Computed values

compound, symmetry, system, theory, remark, result
monoclinic Cu₃SSbTe₃, #8, -, GGA-PBEsol, -, volume 25 Å³/atom
orthorhombic ordered Ge₁.₅Si₁₅.₅Ga, #42, mid pair, TM, doubtful: it includes the strain energy of another functional's geometry, pair interaction energy (negative = attractive) -0.015 eV
orthorhombic S₈TiV₃, #71, -, GGA-PBEsol, doubtful: the cell and its end members may not have kept one structure, mixing energy relative to TiS₂ and VS₂ in the P42/mnm structure 10.55 meV/atom
B2 ruthenium aluminide, #221, "Sb-on-Al substitution, with 25% antimony", HSE12s, -, average DOS within approximately ±0.4 eV of the Fermi level 0.231 states/eV per atom
rhombohedral As₃Se₂, #166, "neutral Se vacancy defect, 35-atom host supercell, As-rich regime", LDA, doubtful: it includes the strain energy of another functional's geometry, ΔE_f 0.2 eV
FrK2Au3Bi2, R-3m, -, r²SCAN, -, effective mass of electrons 0.23 mₑ
hexagonal CoMn₃, #194, -, HSE, -, calculated VBM–CBM gap 0.0 eV
tetragonal MoNb₅Ti₂, #139, "W-on-Nb substitution (14-fold site), 1/20 substitution", rev-vdW-DF2, -, average DOS within approximately ±0.4 eV of the Fermi level 1.429 states/eV per atom
cubic Eu₂H₆Ru, #225, -, PBEsol+SOC, -, net magnetization 1.5 Bohr magnetons per atom
hexagonal B₃Ir, #187, "neutral Ir vacancy defect, calculated in a cell of 72 atoms", r²SCAN, -, average DOS within approximately ±0.4 eV of the Fermi level 0.359 states/eV per atom
monoclinic CaGaLiN₂ (010), #14, 13.8 Å slab, MS1, -, conduction band minimum below the vacuum level 1.8 eV
Cs2AuAs, Cmcm, "neutral As vacancy, 32-atom cell, from the pure elements", HSE, doubtful: it includes the strain energy of another functional's geometry, ΔE_f 3.1 eV
tetragonal LaMg₂Pt₂, #139, "Co-on-Pt substitution, 1/10 substitution", PET-OMat-S (machine-learned potential), -, substitutional energy 2.4 eV
monoclinic ReS₄Zr, #12, "2D sheet, 2-layer", r2SCAN+rVV10, -, conduction band minimum below the vacuum level 5.9 eV
tetragonal La₂Sb (100), #129, 9.2 Å slab, r2SCAN+SOC, doubtful: it includes the strain energy of another functional's geometry, surface formation energy 0.9 J m-2
orthorhombic N₂OTi₂ (010), #36, 12.0 Å slab, HSE, -, calculated VBM–CBM gap 3.2 eV
Ti4CoBi2, I4/mcm, "(101) surface, 10.9 Å film", HSEsol, -, work function Φ 3.8 eV
orthorhombic Ba₆InMg₂, #69, -, PET-OMat-S (machine-learned potential), -, volume 49 Å³/atom
tetragonal PbC₄O₄ (lead squarate), #141, "neutral C vacancy defect (2-fold site), pure-element reservoirs, 36-atom supercell", r²SCAN, -, ΔE_f 1.7 eV
tetragonal Ge₂MnZr, #129, -, PBEsol+DMFT, -, largest paramagnetic-state d-shell local moment at long times 2.489 μ_B; max. instantaneous d moment 2.987 μ_B
Ce2Pd2Pb, P4/mbm, "(100) surface, 7.8 Å film", r²SCAN, -, surface formation energy 1.3 J m-2
tetragonal La₂P₄Pt₃Ru, #115, "neutral La vacancy defect, calculated in a cell of 30 atoms", GGA-PBEsol, -, average DOS within approximately ±0.4 eV of the Fermi level 0.523 states/eV per atom
triclinic CsH₂N, #1, "neutral native H interstitial, calculated in a cell of 52 atoms", r²SCAN, -, calculated largest spacing between adjacent energy levels near the Fermi level 2.100 eV; calculated gap between the highest occupied and lowest unoccupied levels 0.000 eV
monoclinic As₂Ba₂Ge, #14, -, r2SCAN+D3(BJ)-ATM, -, calculated largest spacing between adjacent energy levels near the Fermi level 0.678 eV; calculated gap between the highest occupied and lowest unoccupied levels 0.678 eV